DFT results

Task: estimate the hybrid DFT (HSE06) result for Ge incorporated on the Ga sublattice in Ga1 Ru3 Ti2 (P-3m1, no. 164) (substitution level 1/6).
Answer: density of states within about 0.4 eV of the Fermi level 0.366 states/eV per atom

Q: What does r2SCAN+SOC give for Cd incorporated on the Al sublattice in Al1 Nb1 Ni2 (P63/mmc, no. 194) (substitution level 1/8) (remark: doubtful: the average over energy may be far from the value at the Fermi level itself, and can even change the other way)?
A: The density of states within about 0.4 eV of the Fermi level is 0.537 states/eV per atom.

Task: estimate the N12 result for P incorporated on the Se sublattice in As1 Se3 Y4 (Pm-3m, no. 221) (substitution level 1/12).
Answer: density of states within about 0.4 eV of the Fermi level 0.429 states/eV per atom

Task: estimate the DFT (r2SCAN) result for Cd incorporated on the Cu sublattice (6-fold site) in Cu7 La1 O12 (Im-3, no. 204) (substitution level 1/14).
Answer: density of states within about 0.4 eV of the Fermi level 0.352 states/eV per atom

Task: estimate the DFT (PBEsol) result for silver metagermanate (Cmc21, no. 36).
Answer: density of states within about 0.4 eV of the Fermi level 0.154 states/eV per atom

Q: What does r2SCAN+SOC give for a neutral Si monovacancy in P1 Pd8 Si2 (P-1, no. 2) (33-atom supercell)?
A: The density of states within about 0.4 eV of the Fermi level is 0.370 states/eV per atom.

Q: What does HISS give for a neutral Pd monovacancy (site 5 of 5) in Au1 Pd14 Zr1 (P4/mmm, no. 123) (32-atom supercell)?
A: The density of states within about 0.4 eV of the Fermi level is 0.657 states/eV per atom.

Q: What does DFT (PBEsol) give for Re substituting for Ti in anti-CdI2-type Ti2O (P-3m1) (1 in 18)?
A: The density of states within about 0.4 eV of the Fermi level is 0.513 states/eV per atom.